Simulation summary

Crystal; Method; Remark; Reaction energy E_rxn, non-interacting separate adsorbates [eV]
reaction AlH(N(CH3)2)* → AlH* + N(CH3)2* on Al/Cu-terminated η2-CuAl(001) (axes b < c < a); optB88-vdW//rev-vdW-DF2; this method puts whole depositions too far uphill; 0.30